DFT results

r2SCAN+rVV10 gives W at the CSL interface of Cu(111) with two graphene layers (most stable site, one solute atom per 0.66 nm², matched at 12:13 surface cells, rotated by 16.1°, graphene strained by -1.5% and -1.5%) (remark: an idealized interface, with no sites tried inside the graphene) a d_min(W-Cu) at the W solute of 2.52 angstrom, a q_Bader of the W solute of 0.62 e, a magnetic moment of the W solute (Hirshfeld) of 0.00 Bohr magnetons and a volume of the Voronoi polyhedron around the W solute of 11.9 Å^3.